| formula | symmetry | case | method | remark | result |
|---|---|---|---|---|---|
| NbGaF3 | Pm-3m | - | DFT-HSE06 | doubtful: a missing or small moment may come from starting with too little spin, or none | density of states within about 0.4 eV of the Fermi level 0.953 states/eV per atom |
| orthorhombic BaCu2Se2 | - | +3% biaxial strain in (001), no Poisson relaxation | DFT-r2SCAN | - | mean distance to the nearest neighbour 2.643 Å; shortest distance from Ba to its first shell of neighbours 3.223 Å; longest distance from Ba to its first shell of neighbours 3.737 Å |
| KLiO4Zn3 | Cm, #8 | - | PET-MAD-S 1.6 (machine-learned potential) | - | volume 12.2 Å³/atom |
| CScTeY | P63mc, #186 | - | DFT-r2SCAN | - | formation energy -1.08 eV/atom |
| Mg2N4SnZr | P2/m, #10 | - | SevenNet-0 (machine-learned potential) | - | lowest optical phonon at the zone centre (negative if imaginary) 109.0 cm⁻¹ |
| GaHfZn | P63/mmc, #194 | - | DFT-PBEsol | - | volume 16.3 Å³/atom |
| CaAgZnSi2 | F222 | I-4m2 order | DFT-PBEsol | - | volume 17.9 Å³/atom |
| CoP2SrV | I-4m2, #119 | - | MACE-MPA-0 (machine-learned potential) | - | lowest optical phonon at the zone centre (negative if imaginary) 92.41 cm⁻¹ |
| MgCd2Hg2Te5 | I-4m2 | -1% uniaxial strain along [001] | r2SCANh | - | calculated band gap 1.06 eV |
| ordered KFeAl0.5Ga0.5H6 | C2, #5 | (001) biaxial strain, ε = +1.5% | DFT-PBEsol | - | electron effective mass 1.32 m_e |
| Rh5Cu2 | Immm | +1.2% uniaxial strain along [001] | DFT-PBEsol | - | energy relative to the unstrained cell 1.558 meV/atom; uniaxial stress, positive in tension 3.273 GPa |
| MgZn3SSe3 | P3m1 | - | WC | doubtful: it includes the strain energy of another functional's geometry | formation energy -0.82 eV/atom |